Simulation summary

amorphous GeO2, one HF molecule by PBE0-D3(BJ) on r²SCAN+rVV10 geometries (remark: not checked against measurements; a learned potential made the glass; in some cells a lower path may be missing, or the gas reacts beyond the saddle, or one of the path's saddles is unconfirmed, so the barrier may be too low) → median permeation barrier over 5 cells (highest point on the lowest-barrier path through the glass, relative to the free gas) -0.03 eV, migration barrier from the lowest-energy site to the highest saddle point on the most favorable path through the glass, median across 5 simulation cells 0.58 eV
Sc2O3 (amorphous), one N2 molecule, at one cell's bottleneck, in a ring of 5 Sc and 5 O atoms, centred 1.63 Å from the nearest atom of the undisturbed glass, closest contact N to O 2.22 Å by r²SCAN on r²SCAN+rVV10 geometries (remark: not checked against measurements; a learned potential made the glass; bonds of the glass change; for the intact gas, which may also react with the glass; a lower path may be missing) → bottleneck energy of the easiest permeation path through the glass, relative to the permeant in vacuum 4.92 eV, activation energy for diffusion, from the most stable site to the top of the easiest path through the glass 2.75 eV
As2Se3 (amorphous), one H2O molecule, in the limiting constriction of one cell, whose centre lies 2.18 Å from the nearest atom of the undistorted network, shortest contact 2.22 Å for H···Se by rev-vdW-DF2 on r²SCAN+rVV10 geometries (remark: not checked against measurements; a learned potential made the glass; a lower path may be missing) → bottleneck energy of the easiest permeation path through the glass, relative to the permeant in vacuum 0.30 eV, activation energy for diffusion, from the most stable site to the top of the easiest path through the glass 0.86 eV
amorphous Na2Si2O5, one Ar atom, at one cell's bottleneck, in a ring of 4 Na, 3 Si and 7 O atoms, centred 0.98 Å from the nearest atom of the undisturbed glass, closest contact Ar to O 2.71 Å by rev-vdW-DF2 on r²SCAN+rVV10 geometries (remark: not checked against measurements; a learned potential made the glass; bonds of the glass change) → bottleneck energy of the easiest permeation path through the glass, relative to the permeant in vacuum 1.74 eV, activation energy for diffusion, from the most stable site to the top of the easiest path through the glass 1.53 eV